{"formula": "hexagonal tantalum diboride (TaB₂)", "sg": "P6/mmm, No. 191", "case": "diffusion of interstitial Si", "xc": "DFT (r2SCAN)", "μ(Si) in the lowest-energy state [Bohr magnetons]": 0, "ΔV_rel (ground state) [Å^3]": 20.3, "closest Si-B contact in the lowest-energy structure [angstrom]": 1.93}
{"formula": "anatase TiO₂:Ce (I41/amd) with Ce_Ti on 3.12% of Ti sites, 9.1×10²⁰ cm⁻³", "case": "periodic neutral impurities, r2SCAN lattice of the undoped host, spin-orbit coupling neglected", "xc": "DFT (r2SCAN)", "remark": "not checked against measurements", "VBM shift upon doping, with host-core alignment [eV]": -0.019, "retained spectral weight at the valence band maximum (VBM) [%]": 96, "VBM weight on Ce [%]": 1.5, "CBM energy of the doped crystal relative to the pristine CBM, after alignment at the host cores [eV]": 0.029, "fraction of spectral weight preserved at the conduction band edge [%]": 93, "projection of the CBM state onto Ce [%]": 0.2}
{"formula": "gas-phase oxidative addition Cu(hfac) + HCl → CuH(hfac)Cl", "case": "hfac: hexafluoroacetylacetonate", "xc": "PW6B95-D3(BJ)//ωB97X-D3(BJ)", "remark": "the same calculation in ωB97M-V missed its lab check on transition metals' reaction enthalpies; a species has a lower, rearranged form; a species is a high-lying triplet, not what would really form", "enthalpy of reaction at 298 K [kJ mol⁻¹]": 151.7}
{"formula": "a-InGaZnO₄ terminated by OH at an areal density of 6.9 nm⁻²", "case": "band of the O-H stretch of OH bonded to Ga (one mode per cell) at the reacting site after the step O-H* + SiMe3(NMe2) → O-SiMe3* + HNMe2, simulation cell of 1.2 nm²", "xc": "DFT (PBEsol)", "remark": "such values missed their lab check in r2SCAN+rVV10; one small patch, and a learned potential made the glass; the product may have lower forms", "harmonic vibrational frequency [cm-1]": 3706}